DFT results

Q: What does RPBE//r2SCAN+rVV10 give for the reaction Zr(SCH3)2* + CH3SH(g) → Zr(SCH3)3* + H* (on O) at a top Zr atom (originally bonded to 6 O) on unmodified (1̄11) face of monoclinic-phase ZrO₂ (A = 1.33 nm² per surface cell) (remark: not checked against measurements; a state may be metastable)?
A: The ΔE_uptake of the ligand is 1.18 eV.

Task: estimate the ωB97M-V//r2SCAN+rVV10 result for the reaction Al(HCOO)* + F* + HCOOH(g) → Al(HCOO)2* + HF(g) at a top Al atom (originally bonded to 6 F) on 6-fold site of α-AlF₃(011̄2) (A = 1.92 nm² per surface cell) (remark: not checked against measurements; a state may be metastable).
Answer: ΔE_uptake of the ligand -0.25 eV